{"formula": "In₇As₅Sb₂", "sg": "I4̄m2", "case": "neutral vacant indium site (site 3 of 4), 28-atom cell", "xc": "DFT-r2SCAN", "average nearest-neighbor outward relaxation at the defect site [Å]": -0.503, "maximum host-atom displacement [Å]": 1.180}
{"formula": "ordered In₀.₅Al₀.₅P₀.₆₂₅Sb₀.₃₇₅", "sg": "Pm", "case": "neutral antimony antisite on the phosphorus site (site 5 of 5), 64-atom cell", "xc": "DFT-r2SCAN", "average nearest-neighbor outward relaxation at the defect site [Å]": 0.208, "maximum host-atom displacement [Å]": 0.227}
{"formula": "BaSnNb2O8", "sg": "P-1", "case": "neutral Nb vacancy, 36-atom cell", "xc": "DFT-HSE06", "average nearest-neighbor outward relaxation at the defect site [Å]": -0.500, "maximum host-atom displacement [Å]": 2.028}
{"formula": "HfPd₃Ga₂", "sg": "P3̄m1", "case": "neutral vacant gallium site (next to 6 Hf and 8 Pd), 36-atom cell", "xc": "DFT-r2SCAN", "average nearest-neighbor outward relaxation at the defect site [Å]": -0.121, "maximum host-atom displacement [Å]": 1.118}
{"formula": "AgAu₃Sn", "sg": "C2/c", "case": "neutral vacant tin site, 30-atom cell", "xc": "DFT-PBEsol", "average nearest-neighbor outward relaxation at the defect site [Å]": -0.077, "maximum host-atom displacement [Å]": 0.113}
{"formula": "La₇In", "sg": "Fm3̄m", "case": "neutral vacant lanthanum site (next to 2 In and 10 La), 32-atom cell", "xc": "DFT-r2SCAN", "average nearest-neighbor outward relaxation at the defect site [Å]": -0.145, "maximum host-atom displacement [Å]": 0.228}
{"formula": "Au12AgZn3", "sg": "P4/mmm", "case": "neutral Au vacancy (site 3 of 5), 32-atom cell", "xc": "DFT-r2SCAN", "average nearest-neighbor outward relaxation at the defect site [Å]": -0.068, "maximum host-atom displacement [Å]": 0.113}
{"formula": "AuAg₄In₇", "sg": "Amm2", "case": "neutral gold antisite on the indium site (10-fold site), 24-atom cell", "xc": "DFT-r2SCAN", "average nearest-neighbor outward relaxation at the defect site [Å]": -0.059, "maximum host-atom displacement [Å]": 0.223}